Simulation summary

At the PBE level, a (110)-oriented surface of zinc blende cobalt mononitride (d_slab = 7.5 Å) shows a surface formation energy of 1.16 J/m².

According to MACE-MPA-0 (machine-learned potential), titanium orthosilicate (TiSiO4) (C2/m) has a mean atomic volume of 10.3 Å3/atom.

At the PBEsol level, WHf4C5 (Immm) shows a calculated band gap of 0.00 eV.

According to rev-vdW-DF2, As2S2Te (I41md) has a mean atomic volume of 25.8 Å3/atom.

At the PBE+D3(BJ) level, a two-dimensional (2D) nanosheet of Cd2MgCl6 (P-31m) (2-layer-thick film) shows an energy of cleavage of 0.20 J/m².

At the HSE06 level, SnGeS2Se2 (P21/m) shows a calculated band gap of 1.00 eV.

At the r2SCAN level, a (111)-oriented surface of fluorite-type nickel disilicide (d_slab = 9.3 Å) shows a surface formation energy of 1.13 J/m².

At the LDA level, Nb2Ti3CN4 (Cm) shows a DOS near EF (about ±0.4 eV) of 0.398 states/eV per atom.